First-principles data

crystal	symmetry	functional	remark	formation enthalpy [eV/atom]
NiCoRu2	R-3m, #166	MACE-MPA-0 (machine-learned potential)	-	0.19
Sc2OSeTe	Cm, #8	LAK	doubtful: it includes the strain energy of another functional's geometry	-2.07
Ni4PtCo5	P3m1, #156	r²SCAN+rVV10	doubtful: it includes the strain energy of another functional's geometry	0.03
InAlC3N6	R3c, #161	PBEsol	-	-0.22